{"compound": "SrLaZn2Si2", "space_group": "C2/m", "method": "PET-OMat-S (machine-learned potential)", "transverse speed of sound in a polycrystal [km/s]": 3.065, "elastic Debye temperature [K]": 352.7}
{"compound": "AlGaN2", "space_group": "P3m1", "method": "DFT-PBEsol", "transverse speed of sound in a polycrystal [km/s]": 4.880, "elastic Debye temperature [K]": 727.8}